DFT results

When the interfacial Si hop via Si⁰-Si³⁺-O in Si(001)/SiO2 (model A, entry #14, 2.34 Å Si-Si bond, 138° Si-O-Si angle) is calculated with PET-MAD (a learned potential), the defect formation energy relative to the atom in c-Si is 4.00 eV. We ran HSE06 on O hopping along O-Si⁴⁺-O in amorphous SiO2, model D (around 80: Si-O-Si 128° and 124°) and found that its defect formation energy relative to the atom in c-Si is 4.17 eV.